Calculated properties

* double perovskite Sr$_2$CoNbO$_6$ (No. 225): DFT-LDA (remark: doubtful) m$_h$* (harmonic average over directions) 2.905 m_0